Computed values

HSE06+rVV10 on r²SCAN+rVV10 geometries predicts that one Mo atom on free-standing monolayer 1H-WS2 with O in place of one S of the upper face (remark: not checked against measurements; assumes that the spin changes freely; a lower state that displaces an atom of the sheet isn't counted) has a ΔE‡ for passage through the sheet from the most stable site of 3.61 eV.